## ordered Sn$_{0.5}$Ge$_{0.5}$ (R$\bar{3}$m), (0001)-oriented surface, H-terminated 21.2 Å slab
GGA-PBEsol results
remark: doubtful
DOS within ~0.2 eV of E$_F$: 0.027 states/eV per atom

## tin antimonide, (100) slab, thickness ~15 Å, Pb replacing the outermost Sn atoms
GGA-PBEsol results
remark: doubtful: the average over energy may be far from the value at the Fermi level itself, and can even change the other way
DOS within ~0.2 eV of E$_F$: 0.446 states/eV per atom

## Zr$_2$GaBi (Amm2), (010)-oriented surface, slab thickness = 3.9 Å
GGA-PBE results
DOS within ~0.2 eV of E$_F$: 1.270 states/eV per atom

## palladium monosilicide, (100) slab, thickness ~11 Å, Ge replacing the outermost Si atoms
GGA-PBE results
DOS within ~0.2 eV of E$_F$: 0.475 states/eV per atom